Simulation summary

compound  symmetry  functional  5d-projected electron count per Ta site in the occupied bands  tantalum 5d band centre (filled states only, Fermi level at zero) [eV]  3d-projected electron count per Fe site in the occupied bands  iron 3d band centre (filled states only, Fermi level at zero) [eV]  2p-projected electron count per B site in the occupied bands  boron 2p band centre (filled states only, Fermi level at zero) [eV]
B2Fe2Ta  P21/m, no. 11  r2SCAN meta-GGA  3.9  -3.51  6.8  -2.74  2.7  -4.64